When As2Bi3SbY6 in C2/m (-4.5% uniaxial strain along [100], other dimensions held) is calculated with AM05, the calculated energy gap is 0.00 eV.